{"formula": "a-InGaZnO4 at a low density of 4.75 g/cm³", "case": "In atom (with a share of the trapped electrons; neighbours O at 2.12, 2.14 and 2.19 Å; nearest metal Zn at 2.57 Å; 3.12 Å from the defect) at interstitial H (charge -1; as a hydroxyl; nearest metals Zn at 2.6 Å, In at 2.7 Å, Ga at 2.7 Å, Zn at 2.8 Å and Ga at 2.9 Å)", "xc": "r2SCAN ΔSCF", "remark": "not checked against measurements; a learned potential made the glass; metals trap two of the electrons, and in HSE06 such forms are almost never as stable as charge +1; includes a lasting rearrangement of the glass; without the cell's charged background, about 0.2 eV higher per unit of positive charge", "core-level In 3d binding-energy shift (relative to its element's mean in the defect-free film) [eV]": -0.33}